Formula & Symmetry & Functional & Result \\
\hline
Ti3SnCN & No. 164 & DFT (r2SCAN) & elastic stiffness constant C11 310 GPa; elastic stiffness constant C12 73.1 GPa; elastic stiffness constant C13 126 GPa; elastic stiffness constant C33 303 GPa; elastic stiffness constant C44 113 GPa; elastic stiffness constant C14 3.4 GPa \\
MnAl2TeO8 & No. 65 & r2SCAN+U & elastic stiffness constant C44 157 GPa; elastic stiffness constant C55 144 GPa; elastic stiffness constant C66 64.6 GPa \\
SrCaIr2Si2 & No. 99 & DFT (r2SCAN) & elastic stiffness constant C11 195 GPa; elastic stiffness constant C12 64.4 GPa; elastic stiffness constant C13 25.7 GPa; elastic stiffness constant C33 25.0 GPa; elastic stiffness constant C44 36.4 GPa; elastic stiffness constant C66 99.2 GPa \\
MnTi2O5 & Cmcm & r2SCAN+U & elastic stiffness constant C11 301 GPa; elastic stiffness constant C12 159 GPa; elastic stiffness constant C13 117 GPa; elastic stiffness constant C22 278 GPa; elastic stiffness constant C23 115 GPa; elastic stiffness constant C33 263 GPa \\